Calculated properties

With PBEsol, we obtain for Hf5SnN6 (C2/m) (-2.4% biaxial strain in the (010) plane) an a-axis length of 5.495 Å, a unit cell dimension b of 9.846 Å, a c-axis lattice parameter of 5.499 Å, a density ρ of 12.96 g/cm^3, an average distance from each atom to its closest neighbor of 2.223 Å and a d_max from Hf to its first coordination shell of 2.285 Å.

Experiment gives unstrained BN (phase not stated) a density of 2.25 g/cm³ (ceramic, 0 to 5% porosity). Calculations on orthorhombic BN (Fmm2) (ε_[010] = +2%, uniaxial) with rev-vdW-DF2 yield an a-axis length of 2.512 Å, a unit cell dimension b of 6.689 Å, a c-axis lattice parameter of 4.345 Å, a density ρ of 2.258 g/cm^3, an average distance from each atom to its closest neighbor of 1.449 Å and a minimum distance from N to its nearest neighbors of 1.449 Å.

With r2SCAN, we obtain for a sheet of BiSbSe2Te an a-axis length of 4.183 Å, an average distance from each atom to its closest neighbor of 2.906 Å, a vertical distance between the top and bottom atoms of 7.206 Å, a minimum distance from Sb to its nearest neighbors of 2.820 Å and a d_max from Sb to its first coordination shell of 3.164 Å.

Calculations on orthorhombic NiPdGe2 (Pmn21) (ε_[001] = -0.5%, uniaxial) with PBE yield an a-axis length of 3.575 Å, a unit cell dimension b of 5.625 Å, a c-axis lattice parameter of 6.054 Å, a density ρ of 8.467 g/cm^3, an average distance from each atom to its closest neighbor of 2.437 Å and a minimum distance from Ni to its nearest neighbors of 2.446 Å.

Measurements on GaN (F-43m) find a = 4.531 Å (zincblende) and a density of 6.02 g/cm³ (zinc blende, 300 K, X-ray density). Calculations on zinc-blende GaN (F-43m) with PBE yield an a-axis length of 4.549 Å, a density ρ of 5.908 g/cm^3 and an average distance from each atom to its closest neighbor of 1.970 Å.

With PBEsol, we obtain for monoclinic Ni3PdSi4 (Pm) (ε_[001] = +1.2%, uniaxial) an a-axis length of 5.246 Å, a unit cell dimension b of 3.327 Å, a c-axis lattice parameter of 5.762 Å, a density ρ of 6.520 g/cm^3, an average distance from each atom to its closest neighbor of 2.301 Å and a minimum distance from Pd to its nearest neighbors of 2.360 Å.

As measured, unstrained HfSrO3 (perovskite) has a density of 7.74 g/cm³ (from unit-cell volume). Calculations on tetragonal HfSrO3 (P4/mbm) (ε_[110] = -1.5%, uniaxial) with r2SCAN yield an a-axis length of 5.700 Å, a c-axis lattice parameter of 4.152 Å, a density ρ of 7.733 g/cm^3, an average distance from each atom to its closest neighbor of 2.171 Å, a minimum distance from Sr to its nearest neighbors of 2.618 Å and a d_max from Sr to its first coordination shell of 2.850 Å.

Calculations on HfSn3O8 (Pmmm) (at 1.5 GPa) with PBEsol yield an a-axis length of 3.539 Å, a unit cell dimension b of 5.059 Å, a c-axis lattice parameter of 7.232 Å, a density ρ of 8.497 g/cm^3, an average distance from each atom to its closest neighbor of 2.178 Å and a minimum distance from O to its nearest neighbors of 2.177 Å.

Measurements on InSe (rhombohedral, R3m) find a density of 5.53 g/cm³. Calculations on monoclinic InSe (C2/m) with PBE+D3(BJ) yield an a-axis length of 11.88 Å, a unit cell dimension b of 4.138 Å, a c-axis lattice parameter of 4.505 Å, a density ρ of 6.214 g/cm^3, an average distance from each atom to its closest neighbor of 2.688 Å and an angle β between the conventional lattice vectors a and c of 110.8 degrees.

Calculations on cubic MnSe2 (Pa-3) with PBEsol (remark: not the ground state) yield an a-axis length of 5.795 Å, a density ρ of 7.267 g/cm^3, an average distance from each atom to its closest neighbor of 2.398 Å, a minimum distance from Se to its nearest neighbors of 2.398 Å and a d_max from Se to its first coordination shell of 2.566 Å.

Calculations on orthorhombic CuCeCaO4 (Aem2) ((001) biaxial strain, ε = +1%) with LDA yield an a-axis length of 5.518 Å, a unit cell dimension b of 5.141 Å, a c-axis lattice parameter of 11.90 Å, a density ρ of 6.056 g/cm^3, an average distance from each atom to its closest neighbor of 2.036 Å and a minimum distance from Ca to its nearest neighbors of 2.202 Å.

With PBEsol, we obtain for orthorhombic FeGeSi (Fmmm) ((001) biaxial strain, ε = +3%) an a-axis length of 4.931 Å, a unit cell dimension b of 8.234 Å, a c-axis lattice parameter of 7.945 Å, a density ρ of 6.448 g/cm^3, an average distance from each atom to its closest neighbor of 2.476 Å and a minimum distance from Ge to its nearest neighbors of 2.466 Å.

Calculations on ZrTaNb4N6 (C2/m) (+1% biaxial strain in the (100) plane) with r2SCAN yield an a-axis length of 16.16 Å, a unit cell dimension b of 3.163 Å, a c-axis lattice parameter of 5.490 Å, a density ρ of 9.082 g/cm^3, an average distance from each atom to its closest neighbor of 2.203 Å and a minimum distance from Zr to its nearest neighbors of 2.180 Å.

Experimentally, unstrained CrCaO4 (ZrSiO4 type, I41/amd) has a = 7.25, c = 6.34 Å. Experimentally, unstrained CrCaO4 (chromatite, I41/amd) has a density of 3.14 g/cm³. Calculations on tetragonal CrCaO4 (I41/amd) ((001) biaxial strain, ε = +1.5%) with PBE yield an a-axis length of 7.447 Å, a c-axis lattice parameter of 6.269 Å, a density ρ of 2.982 g/cm^3, an average distance from each atom to its closest neighbor of 1.794 Å, a minimum distance from Cr to its nearest neighbors of 1.659 Å and a d_max from Cr to its first coordination shell of 1.659 Å.

With PBEsol, we obtain for a nanosheet of WSe2 (+1.5% in-plane uniaxial strain perpendicular to the shortest lattice vector) an a-axis length of 3.236 Å, a unit cell dimension b of 5.965 Å, an average distance from each atom to its closest neighbor of 2.535 Å, a vertical distance between the top and bottom atoms of 3.755 Å, a minimum distance from W to its nearest neighbors of 2.503 Å and a d_max from W to its first coordination shell of 2.785 Å.

With PBEsol, we obtain for rhombohedral Ga8P3NAs4 (R3m) ((0001) biaxial strain, ε = +1.5%) an a-axis length of 7.796 Å, a c-axis lattice parameter of 18.74 Å, a density ρ of 4.869 g/cm^3, an average distance from each atom to its closest neighbor of 2.274 Å, a minimum distance from As to its nearest neighbors of 2.397 Å and a d_max from As to its first coordination shell of 2.476 Å.